Simulation summary

formula	space group	lab value	functional	remark	formation energy from the elements [eV atom⁻¹]
MoNbTa₂	F4̄3m, no. 216	-	SCAN+rVV10	-	-0.07
Al₂C₂Nb₃Zr	P3m1, no. 156	-	GGA-PBEsol	-	-0.62
MoAs2	P63/mmc	-	HSE06	-	-0.21
Cs2SICl3Br2	Fmm2	-	MACE-MPA-0+D3(BJ) (machine-learned potential)	-	-1.20
AlCuRh₂	P4/mmm, no. 123	-	r²SCAN	-	-0.56
KLiMg₃O₄	Cm, no. 8	-	GGA-PBEsol	-	-2.29
ordered In₀.₂₅Ga₀.₂₅Al₀.₅P	Pmm2, no. 25	-	MS1	-	-0.54
CdF₆NaRb₂	Fm3̄m, no. 225	-	HSE06	-	-2.31
chalcopyrite magnesium germanium arsenide	-	-	HSE06	-	-0.36
Ge₄Se₆Sn	C2/m, no. 12	-	MACE-MPA-0 (machine-learned potential)	-	-0.26
ordered TiAuCuIn₀.₅Al₀.₅	P4̄m2, no. 115	-	rVV10	-	-0.25
Cd₃HgTe₆Zn₂	P3m1, no. 156	-	HSE06	-	-0.54
Cr₇Ta	I4/mmm, no. 139	-	PET-OMat-S (machine-learned potential)	-	0.05
AgCu₂Pt	P4mm, no. 99	-	vdW-DF2	-	-0.04
CaRh₂Y	P4/mmm, no. 123	-	GGA-PBEsol	-	-0.55
AgFPbTe	P4/nmm, no. 129	-	r²SCAN	-	-1.10
As₂BiNa₃Sr₃Zn₃	Imm2, no. 44	-	PET-OMat-S (machine-learned potential)	-	-0.46
BaCaAuAg	Amm2	-	r²SCAN	-	-0.52
BiSb₃Se₄Te₂	Cm, no. 8	-	LDA	-	-0.22
Li₂O₄Rb₂Si	C2/m, no. 12	-	optB88-vdW	-	-2.11
CuAgGeS2Te	Cm	-	GGA-PBEsol	-	-0.21
MgPb₂S₃	Immm, no. 71	-	HSE06	-	-0.84
BiTe₄Tl₃	I4/mmm, no. 139	-	GGA-PBEsol	-	-0.18
AuCdSr₂	Amm2, no. 38	-	HSE06	doubtful: it includes the strain energy of another functional's geometry	-0.49
Pb2SnSTeSe	Imm2	-	LDA	-	-0.42
Pd₂SbSc	I4/mmm, no. 139	-	r²SCAN	-	-0.88
LiTaTe2	P63/mmc	-	LAK	-	-0.50
4H-SnS2	P63mc	SnS2 (P-3m1): formation enthalpy = -167 kJ/mol, or -0.577 eV/atom (298 K)	r²SCAN+D3(BJ)	-	-0.58
HfMo₂N₂	Immm, no. 71	-	r²SCAN+rVV10	-	-0.85
monoclinic indium vanadate	C2/m, no. 12	-	SOGGA11	-	-1.79
ordered Zr₁.₅Ti₀.₅NbN₃	P3m1, no. 156	-	vdW-DF2	-	-1.41
ordered Zn₀.₇₅Hg₀.₂₅S₀.₂₅Se₀.₅Te₀.₂₅	Pmm2, no. 25	-	GGA-PBEsol	-	-0.50